DFT results

Boltzmann equation in r2SCAN predicts that AlSiCN in P3m1, #156 has a share of the lattice thermal conductivity that is tunnelling between modes at 300 K by the Boltzmann equation in r2SCAN of 0.02 %, a ratio of the best direction's lattice thermal conductivity to the worst's at 300 K by the Boltzmann equation in r2SCAN of 1.44, a lattice thermal conductivity in its worst direction at 300 K by the Boltzmann equation in r2SCAN of 231.84 W/(m K), a mean width of the phonons, as a share of their frequency, at 300 K by the Boltzmann equation in r2SCAN of 0.19 % and a mean lattice thermal conductivity in r2SCAN at 300 K of 300.2 W/(m K).

Boltzmann equation in r2SCAN predicts that Al2Se2S in Imm2, #44 has a share of the lattice thermal conductivity that is tunnelling between modes at 300 K by the Boltzmann equation in r2SCAN of 0.52 %, a ratio of the lattice thermal conductivity in r2SCAN at 300 K in the best direction to that in the worst of 2.27, a lattice thermal conductivity in r2SCAN at 300 K in the worst direction of 8.88 W/(m K), a mean width of the phonons, as a share of their frequency, in r2SCAN at 300 K of 0.8 % and a mean lattice thermal conductivity at 300 K by the Boltzmann equation in r2SCAN of 13.10 W/(m K).

Boltzmann equation in r2SCAN+rVV10 gives ordered Hg0.5Zn0.5Te0.5S0.5 in R3m, #160 a share of the lattice thermal conductivity that is tunnelling between modes at 300 K by the Boltzmann equation in r2SCAN of 3.10 % and a mean width of the phonons, as a share of their frequency, at 300 K by the Boltzmann equation in r2SCAN of 3.91 %.

Boltzmann equation in r2SCAN gives Cu2BeSiTe4 in I-42m, #121 a share of the lattice thermal conductivity that is tunnelling between modes at 300 K by the Boltzmann equation in r2SCAN of 0.63 %, a ratio of the best direction's lattice thermal conductivity to the worst's at 300 K by the Boltzmann equation in r2SCAN of 1.29, a lattice thermal conductivity in its worst direction at 300 K by the Boltzmann equation in r2SCAN of 11.19 W/(m K), a mean width of the phonons, as a share of their frequency, at 300 K by the Boltzmann equation in r2SCAN of 0.90 % and a mean lattice thermal conductivity at 300 K by the Boltzmann equation in r2SCAN of 13.35 W/(m K).

Boltzmann equation in r2SCAN+rVV10 gives Ga2TeSe2 in I41md, #109 a share of the lattice thermal conductivity that is tunnelling between modes at 300 K by the Boltzmann equation in r2SCAN of 2.21 %, a ratio of the best direction's lattice thermal conductivity to the worst's at 300 K by the Boltzmann equation in r2SCAN of 1.04, a lattice thermal conductivity in its worst direction at 300 K by the Boltzmann equation in r2SCAN of 3.01 W/(m K), a mean width of the phonons, as a share of their frequency, at 300 K by the Boltzmann equation in r2SCAN of 1.12 % and a mean lattice thermal conductivity in r2SCAN with dispersion forces at 300 K of 3.1 W/(m K).

Boltzmann equation in r2SCAN predicts that ordered MgSn0.5Ge0.5P2 in I-4, #82 has a share of the lattice thermal conductivity that is tunnelling between modes at 300 K by the Boltzmann equation in r2SCAN of 0.58 %, a ratio of the best direction's lattice thermal conductivity to the worst's at 300 K by the Boltzmann equation in r2SCAN of 1.09, a lattice thermal conductivity in its worst direction at 300 K by the Boltzmann equation in r2SCAN of 17.55 W/(m K), a mean width of the phonons, as a share of their frequency, at 300 K by the Boltzmann equation in r2SCAN of 0.71 % and a mean lattice thermal conductivity in r2SCAN at 300 K of 18.1 W/(m K).

Boltzmann equation in r2SCAN predicts that CaCu2SiTeSe3 in Cm, #8 has a share of the lattice thermal conductivity that is tunnelling between modes at 300 K by the Boltzmann equation in r2SCAN of 14.65 %, a ratio of the best direction's lattice thermal conductivity to the worst's at 300 K by the Boltzmann equation in r2SCAN of 1.25, a lattice thermal conductivity in its worst direction at 300 K by the Boltzmann equation in r2SCAN of 1.11 W/(m K), a mean width of the phonons, as a share of their frequency, in r2SCAN at 300 K of 5.1 % and a mean lattice thermal conductivity at 300 K by the Boltzmann equation in r2SCAN of 1.23 W/(m K).

Boltzmann equation in r2SCAN gives chalcopyrite AgAlS2 in I-42d a share of the lattice thermal conductivity that is tunnelling between modes at 300 K by the Boltzmann equation in r2SCAN of 15.36 %, a ratio of the best direction's lattice thermal conductivity to the worst's at 300 K by the Boltzmann equation in r2SCAN of 1.06, a lattice thermal conductivity in its worst direction at 300 K by the Boltzmann equation in r2SCAN of 1.08 W/(m K), a mean width of the phonons, as a share of their frequency, in r2SCAN at 300 K of 4.2 % and a mean lattice thermal conductivity in r2SCAN at 300 K of 1.12 W/(m K).

Boltzmann equation in r2SCAN+rVV10 predicts that Al2BiAs in I-42d, #122 has a share of the lattice thermal conductivity that is tunnelling between modes at 300 K by the Boltzmann equation in r2SCAN of 0.52 %, a ratio of the best direction's lattice thermal conductivity to the worst's at 300 K by the Boltzmann equation in r2SCAN of 1.18, a lattice thermal conductivity in its worst direction at 300 K by the Boltzmann equation in r2SCAN of 17.25 W/(m K), a mean width of the phonons, as a share of their frequency, at 300 K by the Boltzmann equation in r2SCAN of 0.35 % and a mean lattice thermal conductivity in r2SCAN with dispersion forces at 300 K of 19.3 W/(m K).

Boltzmann equation in r2SCAN predicts that Ag2ZnIn2S5 in Cm, #8 has a share of the lattice thermal conductivity that is tunnelling between modes at 300 K by the Boltzmann equation in r2SCAN of 8.43 %, a ratio of the best direction's lattice thermal conductivity to the worst's at 300 K by the Boltzmann equation in r2SCAN of 1.84, a lattice thermal conductivity in its worst direction at 300 K by the Boltzmann equation in r2SCAN of 1.01 W/(m K), a mean width of the phonons, as a share of their frequency, at 300 K by the Boltzmann equation in r2SCAN of 2.99 % and a mean lattice thermal conductivity at 300 K by the Boltzmann equation in r2SCAN of 1.37 W/(m K).

Boltzmann equation in r2SCAN+rVV10 predicts that AgZnGaTe3 in Cm has a share of the lattice thermal conductivity that is tunnelling between modes at 300 K by the Boltzmann equation in r2SCAN of 2.15 %, a ratio of the lattice thermal conductivity in r2SCAN with dispersion forces at 300 K in the best direction to that in the worst of 1.36, a lattice thermal conductivity in r2SCAN with dispersion forces at 300 K in the worst direction of 2.55 W/(m K), a mean width of the phonons, as a share of their frequency, in r2SCAN with dispersion forces at 300 K of 2.2 % and a mean lattice thermal conductivity at 300 K by the Boltzmann equation in r2SCAN of 2.94 W/(m K).

Boltzmann equation in r2SCAN+rVV10 predicts that thallium(I) arsenate in P63, #173 has a share of the lattice thermal conductivity that is tunnelling between modes at 300 K by the Boltzmann equation in r2SCAN of 20.19 %, a ratio of the best direction's lattice thermal conductivity to the worst's at 300 K by the Boltzmann equation in r2SCAN of 2.15, a lattice thermal conductivity in its worst direction at 300 K by the Boltzmann equation in r2SCAN of 0.61 W/(m K), a mean width of the phonons, as a share of their frequency, at 300 K by the Boltzmann equation in r2SCAN of 4.12 % and a mean lattice thermal conductivity in r2SCAN with dispersion forces at 300 K of 0.84 W/(m K).